Crystal & Space group & System & Method & Remark & Result \\
\hline
Pb$_3$SeTe$_2$ & C2/c & (010) surface, film thickness 20.2 Å & r²SCAN & - & ionisation energy 4.77 eV \\
gold monoiodide & Fddd & Cl$_{\mathrm{I}}$, 1 of 16 replaced & LDA & - & calculated max. energy gap near E$_F$ 1.864 eV; calculated energy separation between the highest filled and lowest empty states 1.864 eV \\
Ca2GaGeAs & P21/m & - & r²SCAN & - & ΔH$_f$ -0.82 eV/atom \\
Au5Cu & - & (010) film, about 8 Å thick ({11-20} on the underlying hexagonal axes), with Li for the outermost Au & r²SCAN & - & workfunction 2.89 eV \\
Sn$_2$HgS$_3$ & I4/mmm & V$_{\mathrm{Hg}}$[0], calculated in a cell of 30 atoms & r²SCAN+SOC & - & density of states N(E) averaged over approximately E$_F$ ± 0.4 eV 0.232 states/eV per atom \\
cubic GdNiSb & - & Hf$_{\mathrm{Gd}}$, 1 of 8 replaced & HLE16 & doubtful & M$_{tot}$ per cell 47.78 Bohr magnetons; maximum atom-resolved spin moment 6.504 Bohr magnetons \\
TiMoAlC & P6$_3$mc & C$_{\mathrm{Al}}$[0], 32-atom supercell, elemental reference states & GGA-PBEsol & - & energy of formation 4.27 eV \\
Tl$_3$BS$_3$ & P2$_1$/m & Co$_{\mathrm{B}}$, 1 of 4 replaced & r²SCAN & - & calculated max. energy gap near E$_F$ 0.673 eV; calculated energy separation between the highest filled and lowest empty states 0.673 eV \\